{"formula": "triclinic NbBrCl₄ (10-1) surface", "sg": "#2", "xc": "r2SCAN+rVV10", "surface energy [J/m2]": 0.1}
{"formula": "triclinic MoTe₇S₈O₃₂", "sg": "#1", "xc": "r2SCAN meta-GGA", "V/N [Å³ per atom]": 15}
{"formula": "tetragonal DyTiSi", "sg": "#129", "xc": "r2SCAN meta-GGA", "E_f [eV per atom]": -0.7}
{"formula": "hexagonal HfTaAlC (10-11) surface", "sg": "#187", "xc": "DFT-LDA", "surface energy [J/m2]": 2.5}